Simulation summary

Q: What does r2SCAN give for V3Cr (R-3m)?
A: The states at the Fermi level is 0.81 per eV per atom.

Task: estimate the r2SCAN result for Tm2Pd2In (P4/mbm).
Answer: electrons per atom (filled shells, In 5p) 2.3 and band centre from the Fermi level (filled shells, In 5p) -2.34 eV